Computed values

- Pd₆Au₅In (Cmmm): r²SCAN real part of the relative permittivity at 633 nm -7.8, Im(ε) at 633 nm 18
- Ag₂V₂O₇ (C2/c): r²SCAN calculated band gap 0.5 eV
- LaPd2In (Pmma): r²SCAN In 5s electron count per atom (filled states) 1.2, centroid of the occupied In 5s PDOS (EF = 0) -5.80 eV, In 5p electron count per atom (filled states) 2.1, centroid of the occupied In 5p PDOS (EF = 0) -2.32 eV
- ZnBeS2 (P-4m2): r²SCAN shear modulus 48.8 GPa, modulus of elasticity in tension 123 GPa, Poisson ratio 0.26, ρ 3.40 g/cc, bulk modulus 87.4 GPa, universal elastic anisotropy (AU) 0.52
- V₅Mo₄Ni (P4/mmm): r²SCAN V–Ni nearest-neighbor distance 2.57 Å, V–Mo nearest-neighbor distance 2.61 Å
- Ti4VN4 (I4/m): r²SCAN unscreened free-carrier plasma energy ħω_p 3.57 eV, unscreened plasma energy (minimum over polarisation directions) 3.51 eV, lowest volume plasmon energy Ep 13.35 eV, negative of the ratio of the real to the imaginary part of the permittivity at 633 nm 0.33, solar absorptance αs (opaque) 38 %, T_vis of a 10 nm film 24 %
- CrAsSe4 (C2/m): r²SCAN+rVV10 C44 42.6 GPa, C55 21.5 GPa, C66 11.9 GPa, C15 -15.2 GPa, C25 -4.1 GPa, C35 -29.7 GPa
- MgCu₅ (P6̄2m): r²SCAN cell volume per atom 12 Å³ per atom